Task: estimate the TM result for In1 N4 Sc2 Y1 (Cmmm, No. 65).
Answer: hole eff. mass (directional harmonic avg.) 0.449 mₑ

Q: What does WC give for Cd4 O5 Sr1 (I4/m, No. 87)?
A: The Debye temperature (elastic) is 388.9 K.

Task: estimate the SevenNet-l3i5+D3(BJ) (machine-learned potential) result for La3 N1 O1 S2 (C2/m, No. 12).
Answer: ΔH_f -2.5 eV per atom

Q: What does r²SCAN give for B2 AlPt?
A: The bulk elastic modulus is 206 GPa.

Q: What does rVV10 give for Al3 Cl4 O4 V1 (Fmm2, No. 42) (in the unit cell of Sc₃VO₄Cl₄) (remark: without LO-TO splitting)?
A: The highest phonon wavenumber at q = 0 (without LO–TO splitting) is 574 1/cm.

Task: estimate the PBEsol result for In1 Sb2 Te1 (P1̄, No. 2).
Answer: first-shell Sb bond distance (max.) 3.326 angstrom

Q: What does PBEsol give for Al1 Co1 Ge1 (P4/nmm, No. 129) (under biaxial strain of -1% in the (110) plane)?
A: The cell volume per atom is 14 Å^3/atom.

Q: What does PBEsol give for Ba6Te2S3Se (C2)?
A: The bulk elastic modulus is 39 GPa.

Q: What does MS-PBEl give for Hf1 N3 Ti1 V1 (P3m1, No. 156)?
A: The ΔH_f is -1.4 eV per atom.

Task: estimate the PET-OMat-S (machine-learned potential) result for Bi2 Cd1 Si1 (I4̄2d, No. 122) (-1% [100] uniaxial strain).
Answer: strain energy 0.205 meV/atom and applied uniaxial stress (σ > 0 for tension) -0.220 GPa

Task: estimate the PET-MAD-S 1.6 (machine-learned potential) result for Ba2 Cu2 In1 (Immm, No. 71) (remark: without LO-TO splitting).
Answer: highest phonon wavenumber at q = 0 (without LO–TO splitting) 121 1/cm

Task: estimate the TM result for Al2 As1 In2 N2 P1 (Pmm2, No. 25) ((100) biaxial strain, ε_∥ = +2%, ε_⊥ = 0).
Answer: density of electronic states g(E) within roughly 0.2 eV on either side of the Fermi level 0.231 states/eV per atom, strain energy 9.079 meV/atom and mean in-plane stress σ_∥ (positive = tensile) 4.029 GPa